Simulation summary

Crystal	Symmetry	Case	Method	Remark	Result
Ni2PdO4	Cmmm	-	hybrid DFT (HSE06)	not the ground state	magnetic moment 0.57 Bohr magnetons per atom
Cs2GeCl5Br	I4mm	-	PBEsol+D3	-	hole eff. mass (directional harmonic avg.) 1.111 m₀; VRH shear modulus G 9.63 GPa; modulus of elasticity (Hill average) 24.71 GPa; second-order elastic constant C11 31.78 GPa; second-order elastic constant C12 9.60 GPa
KRhTe2	R-3m	-	DFT (LDA)	-	hole eff. mass (directional harmonic avg.) 0.577 m₀
TiCuAl	Imma	-	optB86b-vdW	doubtful: it includes the strain energy of another functional's geometry	formation enthalpy -0.31 eV per atom
TiNbGa6	P4/mmm	-	SevenNet-0 (machine-learned potential)	-	bulk modulus K 111 GPa
CuCoP	P4/nmm	-	r2SCAN+rVV10	-	formation enthalpy -0.28 eV per atom
CaAg4P2	Cmmm	at 2.5 GPa	DFT (PBEsol)	-	cell volume per atom 17.3 A^3/atom
InGa2Zn	Pmmm	-	DFT (LDA)	-	near-Fermi-level density of states (DOS, window half-width ≈ 0.2 eV) 0.375 states/eV per atom; ⟨v_F⟩ 9.965 10⁵ m/s
AgPO3	C2/m	-	DFT (PBEsol)	doubtful	low-frequency dielectric constant 10.5
Ba2TlSbO6	I4/m	-	mBEEF	-	cell volume per atom 15.1 A^3/atom
W2N	P63/mmc	+3% isotropic strain within the (10-10) plane	PET-MAD-S 1.6 (machine-learned potential)	-	cell volume per atom 12.5 A^3/atom
Ta4Zr2C3	P3m1	-	DFT (r2SCAN)	-	near-Fermi-level density of states (DOS, window half-width ≈ 0.2 eV) 0.700 states/eV per atom
PdPtBr6	R-3	-	hybrid DFT (HSE06)	doubtful: a missing or small moment may come from starting with too little spin, or none	theoretical band gap E_g 0.00 eV
CsKS	F-43m	-	TASK	doubtful	hole eff. mass (directional harmonic avg.) 2.967 m₀
Hf2RhPt3	P4mm	-	DFT (r2SCAN)	without LO-TO splitting	ω_max(Γ) 175 cm^-1
Ga4AlAs3N2	C2	-	hybrid DFT (HSE06)	-	lowest optical phonon frequency at Γ (imaginary shown as negative) 109.4 cm^-1